Computed values

[HSE06] monoclinic hafnium(IV) oxide, Ti-for-Hf substitution neighboring an Y-for-Hf substitution, charge 0, spin 1/2, about C1 symmetry, nucleus: Ti with 6 O at 1.84 to 2.15 Å, part of the defect, 2.79 Å from the atom with the most spin (remark: transition-metal guests' couplings missed their lab check; a lower, rearranged state exists): isotropic hyperfine parameter a for ⁴⁷Ti = 1.52 MHz, ⁴⁷Ti anisotropic hyperfine coupling b (A∥ = a + 2b) = 0.08 MHz
[rev-vdW-DF2] amorphous SiO₂ with a surface OH density of 4.1 nm⁻², band of the Si-O stretch of OH bonded to Mo and Si (mixed with the Si-O stretch of OH bonded to Si; one mode per cell) at the reacting site before the step O-H* + O-MoOCl3* → (O)2MoOCl2* + HCl (earlier: MoOCl4 binds at O-H and loses Cl as HCl), computational cell 1.5 nm² in area (remark: not checked against measurements; one small patch, and a learned potential made the glass): out-of-plane IR intensity per cell = 28 km/mol